First-principles data

1. orthorhombic Nb2O8TiV (Cmm2, no. 35): DFT (PBE) (remark: doubtful: it includes the strain energy of another functional's geometry) formation energy from the elements -2.57 eV per atom